rev-vdW-DF2//r²SCAN+rVV10 predicts that the reaction O-H* + HfCp(OMe)3 → O-Hf(C5H5)(OMe)2* + MeOH (HfCp(OMe)3 = (cyclopentadienyl)trimethoxohafnium) at a full inhibitor layer of (dimethylamino)trimethylsilane (bound by SiMe3(NMe2) + H* → SiC3H9* + C2H7N; 2.5 per nm²) on a-HfO2 with an OH site density of 6.7 sites/nm² (1.19 nm² cell) (remark: not checked against measurements; one patch of a glass that a learned potential made) has an apparent activation energy relative to the separated reactants of 0.49 eV, an energy barrier with respect to the adsorbed state of 1.22 eV, a transition-state energy difference between the inhibited and uninhibited surfaces (inhibited − uninhibited, each at its best site) of 1.98 eV, an adsorbed-product state energy with respect to the isolated reactants of 0.36 eV and a reaction energy from the separated reactants to the separated products of 0.29 eV. transition-state theory on r²SCAN+rVV10 predicts that the reaction [C4H10O3P]H* + MoF6 → [C4H10O3P]MoF5* + HF at a full inhibitor layer of butylphosphonic acid (bound by BuPO3H2 → PC4H10O3* + ½ H2; 5.4 per nm²) on bare tungsten(110) (1.48 nm² cell, gas at 10 Pa) (remark: not checked against measurements; an unconfirmed saddle; each molecule is taken to wait as the bound ion; its electronic state is in doubt; the adsorbed precursor is ionized, so this holds only at about one per cell; with estimated vibrations) has an Arrhenius activation energy of the surface reaction starting from the adsorbed state at 400 °C of 1.00 eV, a log10(ν / s⁻¹) of the reaction out of the adsorbed state at 400 °C of 12.0 and a common logarithm of the forward reaction rate coefficient (per second, from the adsorbed state) at 400 °C of 4.5. r²SCAN+rVV10 gives the reaction Ru(tmm)(CO)3 → Ru(tmm)(CO)2* + CO (Ru(tmm)(CO)3 = tricarbonyl(trimethylenemethane)ruthenium) on α-cristobalite SiO2(101) with 4.9 single silanols per nm² (1.63 nm² cell) (remark: not checked against measurements) an adsorbed-product state energy with respect to the isolated reactants of 0.84 eV, a reaction energy from the separated reactants to the separated products of 0.94 eV and a gaseous product desorption energy of 0.10 eV. transition-state theory on r²SCAN+rVV10 gives the reaction [C4H9S]* + LaCp3 → C5H5* + [C4H9S]La(C5H5)2 (LaCp3 = tris(cyclopentadienyl)lanthanum) at a full inhibitor layer of butanethiol (bound by BuSH → C4H9S* + ½ H2; 5.6 per nm²), less one molecule per cell, on TiN(100) (clean surface) (1.78 nm² cell, gas at 10 Pa) (remark: not checked against measurements; from a constrained structure, not a true saddle; in the adsorbed product the ligand only bridges to the surface; other bonds change too; the reference layer relaxed to a lower form; the top may be a constrained point on the way into the layer; with estimated vibrations) a log10(k_rev/s⁻¹) at 250 °C of 10.5. optB88-vdW//r²SCAN+rVV10 predicts that the reaction C8H10N* + H2 → PhNMe2 + H* at a full inhibitor layer of N,N-dimethylaniline (bound by PhNMe2 → C8H10N* + ½ H2; 1.9 per nm²) on bare Ru(0001) (1.57 nm² cell) (remark: r2SCAN+rVV10 missed its lab check on layers' densities and losses) has an adsorbed-product state energy with respect to the isolated reactants of -0.64 eV, a reaction energy from the separated reactants to the separated products of 1.28 eV and a gaseous product desorption energy of 1.93 eV. transition-state theory on r²SCAN+rVV10 gives the reaction Mo(PhEt)2 → MoC8H10* + C8H10* (Mo(PhEt)2 = bis(ethylbenzene)molybdenum) on bare copper(111) (1.48 nm² cell, gas at 10 Pa) (remark: this method missed its lab check on sticking probabilities; a by-product's leaving isn't counted; a structure isn't fully relaxed; crowded by its periodic images; the adsorbed molecule is an ion; the path was followed in a higher electronic state; the product can fall back, so it assumes a further step that takes 1 s; the saddle may be that of another motion; with estimated vibrations) a lg(r_net / s⁻¹) per site, competing pathways excluded, T = 150 °C of -3.8, a lg(r_net / s⁻¹) per site, competing pathways excluded, T = 250 °C of -0.6, a lg(r_net / s⁻¹) per site, competing pathways excluded, T = 350 °C of -0.1 and a lg(r_net / s⁻¹) per site, competing pathways excluded, T = 450 °C of -1.6.